formula  space group  case  theory  remark  result
CuZr2 intermetallic  C2/m, no. 12  -  r2SCAN+D3(BJ)-ATM  -  density of states within about 0.2 eV of the Fermi energy 0.921 states/eV per atom
InBi intermetallic  P6_3/mmc, no. 194  (10-10) face, 14.4 Å film  DFT (PBE)  -  density of states within about 0.2 eV of the Fermi energy 0.556 states/eV per atom
ε-Cu3Sn  Pmmn  (100) surface, 4.3 Å film  DFT (LDA)  -  density of states within about 0.2 eV of the Fermi energy 0.534 states/eV per atom
AgAl5 intermetallic  C2/m, no. 12  -  optB86b-vdW  -  density of states within about 0.2 eV of the Fermi energy 0.357 states/eV per atom
pyrite-type NiS2  Pa-3  (001) surface, 8.3 Å film  DFT (PBE)  -  density of states within about 0.2 eV of the Fermi energy 0.673 states/eV per atom
cobalt boride CoB  -  (010)-cut slab, about 11 Å thick, with Al for the outermost B  RPBE  -  density of states within about 0.2 eV of the Fermi energy 0.639 states/eV per atom; near-EF spin polarization -14.65 %; maximum local spin moment 0.567 Bohr magnetons
magnesium copper chloride Mg3CuCl8  P2/m, no. 10  2D sheet, 1 layer  DFT (LDA)  -  density of states within about 0.2 eV of the Fermi energy 0.563 states/eV per atom; near-EF spin polarization -20.32 %; maximum local spin moment 0.100 Bohr magnetons
Pd3In  -  (100) film, about 8 Å thick ({110} on the underlying tetragonal axes), with Ta for the outermost In  DFT (PBE)  -  density of states within about 0.2 eV of the Fermi energy 0.631 states/eV per atom
lithium silver germanide LiAg2Ge  -  (110)-cut slab, about 9 Å thick, with Mg for the outermost Ag  DFT (LDA)  -  density of states within about 0.2 eV of the Fermi energy 0.223 states/eV per atom
Co3Ru  P63/mmc  -  DFT (PBE)  -  density of states within about 0.2 eV of the Fermi energy 1.316 states/eV per atom; near-EF spin polarization 25.49 %; maximum local spin moment 0.948 Bohr magnetons
LiMg2Ga intermetallic  Fm-3m, no. 225  (110) face, 6.9 Å film  DFT (r2SCAN)  doubtful  density of states within about 0.2 eV of the Fermi energy 0.308 states/eV per atom
LaYTe6  Amm2  sheet, 2 layers  DFT (LDA)  -  density of states within about 0.2 eV of the Fermi energy 0.239 states/eV per atom